DFT results

Within PET-MAD, in a cluster expansion on structures that the potential relaxed and DFT didn't, GaSr4Sb in Pnma, No. 62 (pair: Ga Sb) is found to have an order–disorder transition temperature from an MLIP-based cluster expansion of 1870 K, an antisite concentration at 1000 K from a cluster expansion fitted to a machine-learned potential of 5.7 % and an ordering energy from an MLIP-based cluster expansion of 38 meV atom⁻¹.
Within PET-OMATPES, in a cluster expansion on structures that the potential relaxed and DFT didn't, WMn2B4 in Immm (pair: Mn W) is found to have an order–disorder transition temperature from an MLIP-based cluster expansion of 1930 K, an antisite concentration at 1000 K from a cluster expansion fitted to a machine-learned potential of 4.9 % and an ordering energy from an MLIP-based cluster expansion of 48 meV atom⁻¹.
Within PET-MAD, in a cluster expansion on structures that the potential relaxed and DFT didn't, chalcopyrite SnBeAs2 (pair: Be Sn) is found to have an order–disorder transition temperature from an MLIP-based cluster expansion of 1680 K, a temperature at which the structure becomes fully disordered in a cluster expansion trained on machine-learning potential energies of 1710 K, an antisite concentration at 1000 K from a cluster expansion fitted to a machine-learned potential of 0.0 % and an ordering energy from an MLIP-based cluster expansion of 88 meV atom⁻¹.